First-principles data

beta-trisilicon tetranitride, (0001) surface plane, film thickness 5.9 Å by DFT-PBE => nearest-neighbor distance averaged over all atoms 1.669 angstrom, slab thickness d between the centres of the outermost atoms 4.847 angstrom, min. internuclear distance 1.616 angstrom
Hf₂ZrS₅Se (space group #8) by PBE+D3(BJ) => reciprocal of the direction-averaged inverse hole effective mass 0.642 mₑ, isotropic shear modulus μ (Hill approximation) 27.85 GPa, Hill Young's modulus E_H 67.45 GPa
Hf₂Ti₂NbN₅ (space group #44), (0 1 0) surface plane, film thickness 8.8 Å by DFT-PBE => WF 2.63 eV
Pd₄Se (space group #114), (0 0 1) surface plane, film thickness 5.6 Å by DFT (r2SCAN) => surface formation energy 1.09 J m⁻²
InGa₃Te₂SeS, isolated sheet by DFT-PBE => formation energy from the elements -0.44 eV atom⁻¹
HfSeS, isolated sheet by TPSS => VBM depth below vacuum 5.89 eV
NbMoSe4 (space group P-6m2), neutral Mo vacancy, 24-atom cell by PBE+D3(BJ) => mean radial shift ⟨Δr⟩ of the defect's first neighbours (negative if inward) -0.067 angstrom, max. displacement of host atoms 0.077 angstrom
ordered HgS₀.₅Se₀.₅ (space group #156), antimony substituting for selenium (site 2 of 3), 1/9 substitution by DFT-PBE (remark: doubtful: the moment doesn't fit the electron count, so bands are partly filled on this k-mesh) => net spin magnetisation per cell 0.683 μB, largest local spin magnetic moment μ_spin 0.097 μB